Calculated properties

## ordered CsSrP0.5As0.5 (space group P4mm, no. 99)
LC-ωPBE results
bulk modulus B: 22 GPa

## TiSe2 (space group R-3m, no. 166), freestanding sheet, number of layers: 1
r2SCAN+D3(BJ) results
⟨dNN⟩: 2.549 Å
thickness between the outermost atoms: 3.048 Å
a: 3.539 Å